1. AlAu [P2$_{1}$/m], (100) top surface, current in that plane and perpendicular to [010], single crystal with fully diffuse surfaces: r2SCAN + a Boltzmann size-effect model (remark: not checked against measurements; its bulk resistivity comes from a calculation that missed its lab check) electrical resistivity at T = 295 K for a square cross-section interconnect line with 5 nm width 19.8 μΩ-cm, electrical resistivity at T = 295 K for a square cross-section interconnect line with 10 nm width 13.8 μΩ-cm, electrical resistivity at T = 295 K for a square cross-section interconnect line with 20 nm width 10.8 μΩ-cm